Computed values

pristine ruthenium (0001) substrate, surface Ru atom (bonded to 9 Ru, and to O of the adsorbate; 0.1 Å above the adsorbate-free surface's top heavy atom; one of 3 alike) beside intact adsorbed Hf(OEt)4, areal coverage of 0.63 per square nanometer / r2SCAN ΔSCF on r2SCAN+rVV10 geometries (remark: its lab check passed, but had no case like this) / core-level Ru 3d5/2 binding energy (from the Fermi level, calibrated to one measured line) 279.86 eV / core-level Ru 3d5/2 binding-energy shift (relative to the substrate's own line) -0.14 eV / initial-state part of the Ru 3d5/2 shift (relative to the substrate's own line) -0.06 eV / final-state (screening) part of the Ru 3d5/2 shift (relative to the substrate's own line) -0.08 eV